crystal  space group  theory  remark  enthalpy of formation [eV per atom]
Pd2P  Fm-3m  DFT (r2SCAN)  -  -0.4
La2CF2  No. 164  DFT (PBEsol)  -  -2.3
NaGaGeS4  No. 82  DFT (r2SCAN)  -  -0.8
BaBe2P2  I4/mmm  SCAN  doubtful: it includes the strain energy of another functional's geometry  -0.9
Nb2WAu2  I4/mmm  DFT (r2SCAN)  -  -0.1
Cs2CdZrO4  No. 82  MACE-MPA-0 (machine-learned potential)  -  -2.2
ordered LiSn0.5Ge0.5Br3  No. 146  SCAN+rVV10  doubtful: it includes the strain energy of another functional's geometry  -1.3
ordered ScSe0.5Te0.5  No. 166  DFT (r2SCAN)  -  -1.6
CaPt2Sn  No. 123  PET-OMat-S (machine-learned potential)  -  -0.7
Sn3SeS  No. 63  PET-OMat-S (machine-learned potential)  -  -0.2
W2GeP  No. 99  DFT (LDA)  -  -0.2
Mg3Ir2RhAl3  No. 189  PET-OMAD-S (machine-learned potential)  -  -0.5